First-principles data

Within r²SCAN, orthorhombic MgRh6Ga5 (Immm) is found to have a L* (CIELAB colour) of 74, an a* value of -1, a colour coordinate b* of -1 and a C* (CIELAB color) of 1. Within r²SCAN, monoclinic Y2Rh2Zn (C2/c) is found to have a L* (CIELAB colour) of 77, an a* value of 1, a colour coordinate b* of 0.00 and a C* (CIELAB color) of 1. tetragonal Ca2Pt4ZnSb3 (P-4m2) was studied in r²SCAN, where its L* (CIELAB colour) equals 75, its a* value equals -1, its colour coordinate b* equals 7 and its C* (CIELAB color) equals 7. Within r²SCAN, Sr2Mg6In3 (P-62m) is found to have a L* (CIELAB colour) of 80, an a* value of 2, a colour coordinate b* of -4 and a C* (CIELAB color) of 4.